[harmonic transition-state theory on r2SCAN+rVV10//rev-vdW-DF2] elementary step AlH(CH3)2Cl* + Ir(CO)3* → Al(CH3)2Cl* + IrH(CO)3* on Al/Ir-terminated IrAl(110) (remark: the same calculation in rev-vdW-DF2 missed its lab check on barriers): log10 of the reverse rate constant in s⁻¹ at 300 °C, per site at unit coverages = 7.7
[harmonic transition-state theory on r2SCAN+rVV10//rev-vdW-DF2] the reaction HCO* → CH* + O* on Si-terminated PtSi(011) (axes b < a < c) (remark: the same calculation in rev-vdW-DF2 missed its lab check on barriers; the surface itself rearranges): log10 of the reverse rate constant in s⁻¹ at 300 °C, per site at unit coverages = 2.4
[harmonic transition-state theory on RPBE//rev-vdW-DF2] the reaction SiCl* + H* → HCl* + Si* on Ni-terminated δ-Ni2Si(100) (axes b < a < c) (remark: the surface itself rearranges): log10 of the reverse rate constant in s⁻¹ at 300 °C, per site at unit coverages = 7.3
[harmonic transition-state theory on optB88-vdW//rev-vdW-DF2] the reaction RhF5* + AlH3F* → RhHF5* + AlH2F* on Al/Rh-terminated RhAl(110) (remark: the same calculation in rev-vdW-DF2 missed its lab check on barriers; the surface itself rearranges; only an estimate, as no saddle converged; further bonds break past the saddle): log10 of the reverse rate constant in s⁻¹ at 300 °C, per site at unit coverages = 13.1
[harmonic transition-state theory on RPBE//rev-vdW-DF2] bond scission in adsorbed SiClF3 yielding SiClF2* + F* on the Ni/Si termination of NiSi(010) (Miller indices for b < a < c): log10 of the reverse rate constant in s⁻¹ at 300 °C, per site at unit coverages = -0.6, log10 γ at 300 °C, γ = reaction probability per gas-surface collision = -14.2
[harmonic transition-state theory on rev-vdW-DF2] reaction (Cp)* → cyclo[CCHCHCHCH]* + H* on Si-terminated tetragonal MoSi2(112) (remark: this method missed its lab check on barriers): log10 of the reverse rate constant in s⁻¹ at 300 °C, per site at unit coverages = 0.1
[harmonic transition-state theory on optB88-vdW//rev-vdW-DF2] the reaction Ti(N(CH3)2)2Cl2* + AlI2* → Ti(N(CH3)2)2Cl* + AlClI2* on Al-terminated γ-TiAl(110) (remark: the same calculation in rev-vdW-DF2 missed its lab check on barriers): log10 of the reverse rate constant in s⁻¹ at 300 °C, per site at unit coverages = 9.4
[harmonic transition-state theory on optB88-vdW//rev-vdW-DF2] the reaction Hf(NH)Cl3* → HfCl3* + NH* on Hf/N-terminated HfN(100) (remark: the same calculation in rev-vdW-DF2 missed its lab check on barriers; the program warned about an electronic state; only an estimate, as no saddle converged): log10 of the reverse rate constant in s⁻¹ at 300 °C, per site at unit coverages = 9.9